Calculated properties

DFT (r2SCAN) gives SnPb₃S₄ in Cmmm (under 1.5 GPa pressure) a maximum distance from S to its first-shell neighbors of 2.979 angstrom and a volumetric strain of -2.440 %.
r2SCAN+D3(BJ) predicts that S in P2₁/c (-1.2% biaxial strain parallel to (100)) has a maximum distance from S to its first-shell neighbors of 2.198 angstrom and a strain perpendicular to the (100) plane of 1.362 %.
HSE06+D3 predicts that C₇H₁₆F₃NO₃S in P1̄ has a maximum distance from S to its first-shell neighbors of 1.440 angstrom.
r2SCAN+D3(BJ) predicts that C4H9PO4S in Pc (+1% uniaxial strain along [001]) has a maximum distance from S to its first-shell neighbors of 1.803 angstrom and a strain averaged over the two transverse directions of -0.309 %.
hybrid DFT (HSE06) gives SnPb₂SrTe₃S in Pm (uniaxially strained by -1% along [100]) a maximum distance from S to its first-shell neighbors of 3.064 angstrom and a strain averaged over the two transverse directions of 0.315 %.
r2SCAN+D3(BJ) gives SbS₂ in C2/m (-3% biaxial strain parallel to (001)) a maximum distance from S to its first-shell neighbors of 2.698 angstrom and a strain perpendicular to the (001) plane of 4.358 %.
r2SCAN+D3(BJ) predicts that bismuthinite (Bi₂S₃) (+3% biaxial strain parallel to (100)) has a maximum distance from S to its first-shell neighbors of 3.151 angstrom and a strain perpendicular to the (100) plane of -2.596 %.
r2SCAN+D3(BJ) gives orpiment (As2S3) in P21/c (+1% biaxial strain in the (010) plane) a maximum distance from S to its first-shell neighbors of 2.299 angstrom and a strain perpendicular to the (010) plane of -0.448 %.